Within DFT (PBEsol), Cr5V4 (I4/mmm) is found to have a wavenumber of the lowest-lying optical phonon at the Brillouin zone centre (negative if imaginary) of 175.7 cm^-1.

CdPSe2S (C2/m) was studied in PET-OMat-S+D3(BJ) (machine-learned potential), where its wavenumber of the lowest-lying optical phonon at the Brillouin zone centre (negative if imaginary) equals 18.44 cm^-1.

Hf3Sc2YN6 (C2/m) was studied in PET-MAD-S 1.6 (machine-learned potential), where its wavenumber of the lowest-lying optical phonon at the Brillouin zone centre (negative if imaginary) equals 134.7 cm^-1.

Within DFT (PBEsol), NiBaSi (P4/nmm) is found to have a wavenumber of the lowest-lying optical phonon at the Brillouin zone centre (negative if imaginary) of 58.30 cm^-1.

NaAg4Cl5 (I4/mmm) was studied in DFT (PBEsol), where its wavenumber of the lowest-lying optical phonon at the Brillouin zone centre (negative if imaginary) equals 19.84 cm^-1, its mean electronic dielectric constant ε_∞ equals 4.808, its static refractive index n(0) averaged over directions equals 2.193 and its optical anisotropy Δn (n_e − n_o) equals -0.031.

Within DFT (PBEsol), Pd3Co3Fe (Imm2) is found to have a wavenumber of the lowest-lying optical phonon at the Brillouin zone centre (negative if imaginary) of 74.88 cm^-1.

Within DFT (PBEsol), InAl4Sb5 (I-4) is found to have a wavenumber of the lowest-lying optical phonon at the Brillouin zone centre (negative if imaginary) of 62.86 cm^-1.

Within DFT (PBEsol), η-Ti3N2 (R-3m) is found to have a wavenumber of the lowest-lying optical phonon at the Brillouin zone centre (negative if imaginary) of 139.7 cm^-1.

Within DFT (PBEsol), RbK2I3 (P-3m1) is found to have a wavenumber of the lowest-lying optical phonon at the Brillouin zone centre (negative if imaginary) of 40.27 cm^-1.

Within DFT (PBEsol), Ga2In3Te3Se2 (I4/mmm) is found to have a wavenumber of the lowest-lying optical phonon at the Brillouin zone centre (negative if imaginary) of 25.71 cm^-1.

Within EAM (force field), Cu4NiPt4 (I4/mmm) is found to have a wavenumber of the lowest-lying optical phonon at the Brillouin zone centre (negative if imaginary) of 84.44 cm^-1.

FeBaTeO6 (P312) was studied in DFT (PBEsol) (remark: doubtful), where its wavenumber of the lowest-lying optical phonon at the Brillouin zone centre (negative if imaginary) equals 90.77 cm^-1.

Ga4CuNi2Y (R-3m) was studied in DFT (PBEsol), where its wavenumber of the lowest-lying optical phonon at the Brillouin zone centre (negative if imaginary) equals 81.80 cm^-1.

Within PET-OMat-S (machine-learned potential), Ga3Ni2Mn (P4/mmm) is found to have a wavenumber of the lowest-lying optical phonon at the Brillouin zone centre (negative if imaginary) of 93.49 cm^-1.

Co4Rh (I4/mmm) was studied in MACE-MPA-0 (machine-learned potential), where its wavenumber of the lowest-lying optical phonon at the Brillouin zone centre (negative if imaginary) equals 112.7 cm^-1.

Within r2SCAN meta-GGA, Fe5TaTi4 (P4/mmm) (remark: doubtful) is found to have a wavenumber of the lowest-lying optical phonon at the Brillouin zone centre (negative if imaginary) of 65.88 cm^-1.

Within DFT (PBEsol), HfAg4Zn5 (P4/mmm) is found to have a wavenumber of the lowest-lying optical phonon at the Brillouin zone centre (negative if imaginary) of 49.80 cm^-1.

Within MACE-MPA-0 (machine-learned potential), ordered In0.5Al0.5Se (I4/mcm) is found to have a wavenumber of the lowest-lying optical phonon at the Brillouin zone centre (negative if imaginary) of 19.78 cm^-1.

CoMgAs (Pnma) was studied in DFT (PBEsol), where its wavenumber of the lowest-lying optical phonon at the Brillouin zone centre (negative if imaginary) equals 97.44 cm^-1.

Within r2SCAN meta-GGA, AgCoRu2 (P3m1) is found to have a wavenumber of the lowest-lying optical phonon at the Brillouin zone centre (negative if imaginary) of 64.79 cm^-1.

ordered AlAs0.5Sb0.5 (Pmc2_1) was studied in PET-MAD-S 1.6 (machine-learned potential), where its wavenumber of the lowest-lying optical phonon at the Brillouin zone centre (negative if imaginary) equals 54.70 cm^-1.

Nb5SiAs2 (I4/mcm) was studied in DFT (PBEsol), where its wavenumber of the lowest-lying optical phonon at the Brillouin zone centre (negative if imaginary) equals 94.45 cm^-1.

HfSbTe (Immm) was studied in DFT (PBEsol), where its wavenumber of the lowest-lying optical phonon at the Brillouin zone centre (negative if imaginary) equals 80.15 cm^-1.

Within DFT (PBEsol), Pd4Pt4Mg (I4/mmm) is found to have a wavenumber of the lowest-lying optical phonon at the Brillouin zone centre (negative if imaginary) of 97.90 cm^-1.

Within PET-OMat-S (machine-learned potential), Zn4AgNi (C2/m) is found to have a wavenumber of the lowest-lying optical phonon at the Brillouin zone centre (negative if imaginary) of 10.18 cm^-1.

PdV2 (P4/nmm) was studied in PET-OMat-S (machine-learned potential), where its wavenumber of the lowest-lying optical phonon at the Brillouin zone centre (negative if imaginary) equals 82.53 cm^-1.

Nb3Al2 (P4/mbm) was studied in PET-MAD-S 1.6 (machine-learned potential), where its wavenumber of the lowest-lying optical phonon at the Brillouin zone centre (negative if imaginary) equals 105.5 cm^-1.

Within PET-OMat-S (machine-learned potential), BiInNi3 (P-6m2) is found to have a wavenumber of the lowest-lying optical phonon at the Brillouin zone centre (negative if imaginary) of 67.28 cm^-1.

Within PET-OMat-S (machine-learned potential), AlRuZr (P-62m) is found to have a wavenumber of the lowest-lying optical phonon at the Brillouin zone centre (negative if imaginary) of 113.9 cm^-1.

Within DFT (PBEsol), RhLaBa2O6 (Fm-3m) is found to have a wavenumber of the lowest-lying optical phonon at the Brillouin zone centre (negative if imaginary) of -94.68 cm^-1.

Within PET-OMat-S (machine-learned potential), Ni4Zr3Si2 (P-62m) is found to have a wavenumber of the lowest-lying optical phonon at the Brillouin zone centre (negative if imaginary) of 114.5 cm^-1.

Ti3NbHfC5 (I4mm) was studied in DFT (PBEsol), where its wavenumber of the lowest-lying optical phonon at the Brillouin zone centre (negative if imaginary) equals 130.0 cm^-1.